DFT results

Crystal & Case & Functional & Remark & Result \\
\hline
unsupported monolayer h-BN & one impact of a neutral 25 eV F atom, incident along the normal, on a line that passes 0.71 Å from B at the top and 0.73 Å from N at the top, slab at 0 K, at the moment of the greatest force on the projectile & r2SCAN molecular dynamics & one trajectory, not a mean & F_net on the projectile 39.1 eV/Å; projectile distance to the closest boron atom 1.07 Å; projectile position along the inward surface normal, with the highest host atom as zero -0.75 Å; instantaneous projectile kinetic energy 9.06 eV \\
F-bearing amorphous Al2O3, rearranged & one impact of a neutral 25 eV Ar atom, impact along the surface normal, aimed at 0.1 Å from the centre of the broadest gap between the top-lying atoms, b = 0.39 Å relative to Al 1.4 Å below the top and b = 1.55 Å relative to O 0.9 Å below the top, slab at 0 K, at the peak of the force on the projectile & r2SCAN molecular dynamics & one trajectory, not a mean; a learned potential made the glass & F_net on the projectile 45.4 eV/Å; projectile distance to the closest aluminum atom 1.52 Å; projectile position along the inward surface normal, with the highest host atom as zero -0.01 Å; instantaneous projectile kinetic energy 7.91 eV \\
α-cristobalite SiO2(101) at a coverage of 4.9 F/nm² & one impact of a neutral 50 eV Ar atom, perpendicular incidence, target point 0.1 Å from the highest Si, line 0.72 Å from F lying 1.3 Å above the top and 0.10 Å from Si lying 0.1 Å below the top, substrate at 0 K, snapshot at the projectile's force maximum & r2SCAN molecular dynamics & one trajectory, not a mean & F_net on the projectile 42.1 eV/Å; projectile distance to the closest fluorine atom 1.44 Å; projectile position along the inward surface normal, with the highest host atom as zero -2.22 Å; instantaneous projectile kinetic energy 28.02 eV \\